DFT results

Formula	Space group	Functional	Result
Sr2NiCu3Sn4	P-4m2	r²SCAN	n(Ni 3d) per atom summed over filled states 9.0; DOS-weighted average of E − E_F over occupied Ni 3d states -1.58 eV; n(Cu 3d) per atom summed over filled states 9.8; DOS-weighted average of E − E_F over occupied Cu 3d states -3.26 eV; n(Sn 5s) per atom summed over filled states 1.6; DOS-weighted average of E − E_F over occupied Sn 5s states -7.47 eV
CrVO3	P1	r2SCAN+U	n(Cr 3d) per atom summed over filled states 4.1; centroid of the occupied Cr 3d PDOS (E_VBM = 0) -3.32 eV; n(V 3d) per atom summed over filled states 3.1; centroid of the occupied V 3d PDOS (E_VBM = 0) -2.63 eV; n(O 2p) per atom summed over filled states 5.0; centroid of the occupied O 2p PDOS (E_VBM = 0) -4.79 eV
TlCoHfS3	P2_1/m	r²SCAN	n(S 3p) per atom summed over filled states 4.7; centroid of the occupied S 3p PDOS (E_VBM = 0) -3.82 eV
La7Ru2Ga2	Imm2	r²SCAN	n(Ga 4s) per atom summed over filled states 1.2; DOS-weighted average of E − E_F over occupied Ga 4s states -5.73 eV; n(Ga 4p) per atom summed over filled states 2.2; DOS-weighted average of E − E_F over occupied Ga 4p states -1.09 eV
La5Ni2Au5	C2/m	r²SCAN	n(Au 5d) per atom summed over filled states 9.5; DOS-weighted average of E − E_F over occupied Au 5d states -4.99 eV
Rh5Zn2InB2	P4/mbm	r²SCAN	n(In 5p) per atom summed over filled states 2.2; DOS-weighted average of E − E_F over occupied In 5p states -3.86 eV; n(B 2p) per atom summed over filled states 2.4; DOS-weighted average of E − E_F over occupied B 2p states -4.82 eV
Zn4InSe5	R3m	r2SCAN+rVV10	n(Zn 3d) per atom summed over filled states 10; DOS-weighted average of E − E_F over occupied Zn 3d states -7.77 eV; n(In 5s) per atom summed over filled states 1.4; DOS-weighted average of E − E_F over occupied In 5s states -4.96 eV; n(In 5p) per atom summed over filled states 1.4; n(Se 4p) per atom summed over filled states 5.0
LaFe3Al9	C2/m	r²SCAN	n(La 5d) per atom summed over filled states 2.6; DOS-weighted average of E − E_F over occupied La 5d states -2.76 eV; n(La 4f) per atom summed over filled states 0.2; DOS-weighted average of E − E_F over occupied La 4f states -1.56 eV; n(Fe 3d) per atom summed over filled states 6.9; DOS-weighted average of E − E_F over occupied Fe 3d states -2.21 eV
La4NiCo3O12	P-1	r2SCAN+U	n(La 5d) per atom summed over filled states 1.1; centroid of the occupied La 5d PDOS (E_VBM = 0) -3.20 eV; n(La 4f) per atom summed over filled states 0.2; centroid of the occupied La 4f PDOS (E_VBM = 0) -2.26 eV; n(Ni 3d) per atom summed over filled states 8.1; centroid of the occupied Ni 3d PDOS (E_VBM = 0) -3.11 eV
Sc4BiPTe2	P2/m	r²SCAN	n(P 3p) per atom summed over filled states 4.1; DOS-weighted average of E − E_F over occupied P 3p states -3.55 eV; n(Te 5s) per atom summed over filled states 1.7; DOS-weighted average of E − E_F over occupied Te 5s states -12.29 eV; n(Te 5p) per atom summed over filled states 4.7; DOS-weighted average of E − E_F over occupied Te 5p states -3.94 eV
Ti8C3ON4	R-3m	r²SCAN	n(Ti 3d) per atom summed over filled states 2.6; DOS-weighted average of E − E_F over occupied Ti 3d states -3.88 eV; n(C 2p) per atom summed over filled states 3.4; DOS-weighted average of E − E_F over occupied C 2p states -3.86 eV; n(O 2p) per atom summed over filled states 5.0; DOS-weighted average of E − E_F over occupied O 2p states -6.81 eV
BaGeMoO5	C2/c	r2SCAN+U	n(Mo 4d) per atom summed over filled states 3.8; centroid of the occupied Mo 4d PDOS (E_VBM = 0) -4.11 eV; n(O 2p) per atom summed over filled states 5.1; centroid of the occupied O 2p PDOS (E_VBM = 0) -4.08 eV
Ba5Y2Al2ZrO13	P63/mmc	r²SCAN	n(Zr 4d) per atom summed over filled states 1.9; centroid of the occupied Zr 4d PDOS (E_VBM = 0) -2.43 eV; n(O 2p) per atom summed over filled states 5.2; centroid of the occupied O 2p PDOS (E_VBM = 0) -1.54 eV
BaAu2Al2	I4/mmm	r²SCAN	n(Ba 5p) per atom summed over filled states 6.0; DOS-weighted average of E − E_F over occupied Ba 5p states -13.48 eV; n(Au 5d) per atom summed over filled states 9.6; DOS-weighted average of E − E_F over occupied Au 5d states -5.19 eV; n(Al 3p) per atom summed over filled states 2.4; DOS-weighted average of E − E_F over occupied Al 3p states -3.22 eV
Ca2Cu2Zn3	C2/m	r²SCAN	n(Cu 3d) per atom summed over filled states 9.8; DOS-weighted average of E − E_F over occupied Cu 3d states -3.29 eV; n(Zn 3d) per atom summed over filled states 10; DOS-weighted average of E − E_F over occupied Zn 3d states -7.43 eV
ScMnSi	P4/nmm	r²SCAN	n(Sc 3d) per atom summed over filled states 1.9; DOS-weighted average of E − E_F over occupied Sc 3d states -1.91 eV; n(Mn 3d) per atom summed over filled states 5.7; DOS-weighted average of E − E_F over occupied Mn 3d states -3.10 eV; n(Si 3p) per atom summed over filled states 3.5; DOS-weighted average of E − E_F over occupied Si 3p states -3.01 eV
Ti2Ni2GeSb	I-42d	r²SCAN	n(Ti 3d) per atom summed over filled states 2.9; DOS-weighted average of E − E_F over occupied Ti 3d states -2.83 eV; n(Ni 3d) per atom summed over filled states 8.8; DOS-weighted average of E − E_F over occupied Ni 3d states -3.34 eV; n(Ge 4s) per atom summed over filled states 1.5; DOS-weighted average of E − E_F over occupied Ge 4s states -9.88 eV
Cs2Cu2US4	C2/m	r2SCAN+rVV10	n(Cs 5p) per atom summed over filled states 5.9; centroid of the occupied Cs 5p PDOS (E_VBM = 0) -9.70 eV; n(Cu 3d) per atom summed over filled states 9.7; centroid of the occupied Cu 3d PDOS (E_VBM = 0) -2.54 eV; n(U 6d) per atom summed over filled states 2.5; n(U 5f) per atom summed over filled states 2.9
Ag3SF	P2_1/c	r²SCAN	n(Ag 4d) per atom summed over filled states 9.8; centroid of the occupied Ag 4d PDOS (E_VBM = 0) -3.48 eV; n(S 3p) per atom summed over filled states 4.8; centroid of the occupied S 3p PDOS (E_VBM = 0) -3.35 eV; n(F 2p) per atom summed over filled states 5.7; centroid of the occupied F 2p PDOS (E_VBM = 0) -3.71 eV
LaSnBr5	P2_1/m	r2SCAN+rVV10	n(La 5d) per atom summed over filled states 1.7; n(La 4f) per atom summed over filled states 0.2; centroid of the occupied La 4f PDOS (E_VBM = 0) -1.53 eV; n(Sn 5s) per atom summed over filled states 2.0; centroid of the occupied Sn 5s PDOS (E_VBM = 0) -4.61 eV; n(Sn 5p) per atom summed over filled states 1.4
Ba3ZnPtO6	R-3c	r²SCAN	n(Ba 5p) per atom summed over filled states 5.8; centroid of the occupied Ba 5p PDOS (E_VBM = 0) -11.42 eV; n(Zn 3d) per atom summed over filled states 10; centroid of the occupied Zn 3d PDOS (E_VBM = 0) -5.23 eV; n(Pt 5d) per atom summed over filled states 7.7; centroid of the occupied Pt 5d PDOS (E_VBM = 0) -3.57 eV
C18H10F2N2O4	P-1	r2SCAN+rVV10	n(C 2p) per atom summed over filled states 2.5; centroid of the occupied C 2p PDOS (E_VBM = 0) -5.50 eV; n(H 1s) per atom summed over filled states 0.6; centroid of the occupied H 1s PDOS (E_VBM = 0) -6.25 eV; n(O 2p) per atom summed over filled states 4.6; centroid of the occupied O 2p PDOS (E_VBM = 0) -4.50 eV
La2Ni3RuGe4	P-4m2	r²SCAN	n(La 5d) per atom summed over filled states 2.2; DOS-weighted average of E − E_F over occupied La 5d states -2.91 eV; n(La 4f) per atom summed over filled states 0.2; DOS-weighted average of E − E_F over occupied La 4f states -1.92 eV; n(Ni 3d) per atom summed over filled states 8.8; DOS-weighted average of E − E_F over occupied Ni 3d states -2.10 eV
La2Pd4As3P	P-4m2	r²SCAN	n(La 5d) per atom summed over filled states 2.1; DOS-weighted average of E − E_F over occupied La 5d states -2.88 eV; n(La 4f) per atom summed over filled states 0.2; DOS-weighted average of E − E_F over occupied La 4f states -2.00 eV; n(Pd 4d) per atom summed over filled states 9.2; DOS-weighted average of E − E_F over occupied Pd 4d states -3.67 eV